Simulation summary

| Crystal | Space group | System | Method | Remark | Substitution energy [eV] |
|---|---|---|---|---|---|
| GeSi₅ | P1̄ | Al on the Ge site (Al(Ge)), 1 out of 4 | rSCAN | doubtful: it includes the strain energy of another functional's geometry | 0.8 |
| Hf2TiSe6 | P-3m1 | Nb substituting for Ti, 1 in 4 | MACE-MPA-0 (machine-learned potential) | doubtful: it includes the strain energy of another functional's geometry | 0.9 |
| TaTiAl₈ | P2/m | Pb on the Al site (Pb(Al)) (site 1 of 4), 1 out of 32 | PET-MAD-S 1.6 (machine-learned potential) | - | 1.6 |
| Si₈C₇Ge | Pm | In on the Si site (In(Si)) (site 1 of 8), 1 out of 16 | PET-OMAD-S (machine-learned potential) | - | 2.0 |
| LiMg2Ga | Fm-3m | Al substituting for Li, 1 in 8 | PET-OMat-S (machine-learned potential) | - | 0.8 |
| YSc₃AlN₅ | R3m | S on the N site (S(N)) (site 1 of 5), 1 out of 15 | MACE-MPA-0 (machine-learned potential) | - | 0.7 |
| Pt₂Al₃ | P3̄m1 | Ni on the Pt site (Ni(Pt)), 1 out of 12 | PET-OMat-S (machine-learned potential) | - | 1.1 |
| ordered HgSe₀.₅Te₀.₅ | R3m | Zn on the Hg site (Zn(Hg)) (next to 1 Se and 3 Te), 1 out of 14 | r2SCAN+rVV10 | doubtful: it includes the strain energy of another functional's geometry | -0.9 |
| RuAl | R-3m | Ga substituting for Al, under -1.5% of biaxial strain in the (111) plane, 1 in 16 | SevenNet-l3i5 (machine-learned potential) | - | 0.8 |
| CdZn₃S₃Se | R3m | Bi on the Cd site (Bi(Cd)), 1 out of 4 | DFT (LDA) | doubtful: it includes the strain energy of another functional's geometry | 2.6 |
| Hf₂ZrTiO₈ | C222 | S on the O site (S(O)) (next to 1 Hf, 1 Ti and 1 Zr), 1 out of 32 | DFT-r2SCAN | doubtful: it includes the strain energy of another functional's geometry | 4.2 |
| 2H-tungsten diselenide | P6₃/mmc | S on the Se site (S(Se)), 1 out of 16 | DFT (LDA) | doubtful: it includes the strain energy of another functional's geometry | -0.8 |
| NbSiC₂ | P3m1 | Sc on the Nb site (Sc(Nb)) (site 2 of 2), 1 out of 8 | r2SCAN+D3(BJ)-ATM | - | -0.1 |
| MnBi₂Se₄ | P1̄ | Pb on the Bi site (Pb(Bi)) (7-fold site), 1 out of 8 | DFT (LDA) | not the ground state; doubtful: it includes the strain energy of another functional's geometry | -0.4 |
| galena (lead sulfide) | Fm3̄m | Sb on the S site (Sb(S)), 1 out of 16 | DFT-PBEsol | doubtful: it includes the strain energy of another functional's geometry | 2.3 |
| BeZnO₂ | I4̄2d | Al on the Zn site (Al(Zn)), 1 out of 8 | AM05 | - | -0.8 |
| PbSn₂SSe₂ | P3m1 | Bi on the Pb site (Bi(Pb)), 1 out of 4 | LAK | doubtful: it includes the strain energy of another functional's geometry | 1.7 |
| ordered Ga₀.₄Al₀.₆P | Cm | Sn on the Ga site (Sn(Ga)), 1 out of 6 | PET-MAD-S 1.6 (machine-learned potential) | - | 1.1 |
| CuAu-I ordered InGaAs2 | P-4m2 | Ge substituting for As, 1 in 16 | DFT-PBE | doubtful: it includes the strain energy of another functional's geometry | 1.1 |
| CuPt-ordered InGaSb2 | R3m | Sn substituting for Sb (next to 3 Ga and 1 In), 1 in 14 | DFT (LDA) | - | 0.5 |
| Sn₂Si₃C₂Ge₃ | Cm | In on the Sn site (In(Sn)) (3-fold site), 1 out of 6 | DFT (LDA) | - | -0.3 |
| Cu2O | Pn-3m | N substituting for O, 1 in 8 | rSCAN | doubtful: it includes the strain energy of another functional's geometry | 2.7 |
| TaS₂ (tantalum disulfide) | - | Sb on the Ta site (Sb(Ta)) in a sheet, 1 out of 12 | DFT-PBEsol | doubtful | 3.1 |
| ScInAlN₃ | P3m1 | C on the N site (C(N)) (next to 3 Al and 3 Sc), 1 out of 12 | SevenNet-0 (machine-learned potential) | - | 2.2 |
| HfWTi₂O₈ | Cmm2 | Bi on the Ti site (Bi(Ti)) (site 2 of 2), 1 out of 4 | DFT-r2SCAN | doubtful: it includes the strain energy of another functional's geometry | 6.0 |
| ordered In₀.₇₅Al₀.₂₅P | R3m | Zn on the Al site (Zn(Al)), 1 out of 4 | DFT-PBEsol | - | 1.3 |
| TaMoN₂ | P6₃/mmc | C on the N site (C(N)), 1 out of 16 | DFT-PBE | doubtful: the cells may differ in a second way, such as a distortion that only some of them made, so their differences needn't come from the stated change | 0.9 |
| Si3CGe2 | P3m1 | P substituting for C, under +2.25% of biaxial strain in the (0001) plane (on the ordered crystal's own axes), 1 in 4 | PET-OMAD-S (machine-learned potential) | - | -2.4 |
| CuPt-ordered InAlP2 | R3m | Sn substituting for P (next to 3 Al and 1 In), 1 in 14 | DFT-PBEsol | - | 2.2 |
| EuRu₄P₁₂ | Im3̄ | Os on the Ru site (Os(Ru)), 1 out of 8 | SevenNet-0 (machine-learned potential) | - | 0.3 |
| TiSi (titanium monosilicide) | Cmmm | W on the Ti site (W(Ti)), 1 out of 16 | DFT-r2SCAN | - | 1.4 |
| Ge₃Si₂C | P3m1 | As on the Ge site (As(Ge)) (next to 3 Ge and 1 Si), 1 out of 12 | DFT-PBE | doubtful: it includes the strain energy of another functional's geometry | 0.1 |